First-principles data

With r2SCAN+rVV10, we obtain for RaSr5Se6 (space group C2/m) an average Bader charge of Ra of 1.44 e, an average Bader charge of Sr of 1.51 e and an average Bader charge of Se of -1.50 e.
Calculations on Nb2 Pd1 Rh1 (space group P4/mmm) with r²SCAN yield an interband contribution to ε2 at 0.5 eV of 59, an interband contribution to ε2 at 0.75 eV of 36, an interband contribution to ε2 at 1 eV of 37, an interband contribution to ε2 at 1.25 eV of 52, an interband contribution to ε2 at 1.5 eV of 47 and an interband contribution to ε2 at 2 eV of 28.
With r2SCAN+U+rVV10, we obtain for Br8 Ga2 Mn1 (space group C2/m) a conduction-band effective mass of 0.53 m_e.
Calculations on F6 O1 Sn4 (space group P212121) with r²SCAN yield a dNN(Sn–O) of 2.07 angstrom and a dNN(Sn–F) of 2.08 angstrom.
With r²SCAN, we obtain for N3 Sc2 Ti2 (space group C2/m) a ρλ figure of merit along the worst transport axis of 31.2 ×10⁻¹⁶ Ω m².
Calculations on Nb2 V3 W2 (space group C2/m) with r²SCAN yield a Nb 4d orbital occupancy per atom of 4.4, a barycentre of the filled part of the Nb 4d band referenced to the Fermi energy of -1.83 eV, a V 3d orbital occupancy per atom of 3.9, a barycentre of the filled part of the V 3d band referenced to the Fermi energy of -1.39 eV, a W 5d orbital occupancy per atom of 5.0 and a barycentre of the filled part of the W 5d band referenced to the Fermi energy of -2.34 eV.
Calculations on C4H9NO2S (space group P-1) with r2SCAN+rVV10 yield an effective mass of holes at 7° to the bc-plane normal of 1.5 m_e and a b-axis hole effective mass of 7.6 m_e.
Calculations on C2 N3 Rb1 (space group P21/c) with r²SCAN yield a calculated VBM–CBM gap of 4.14 eV.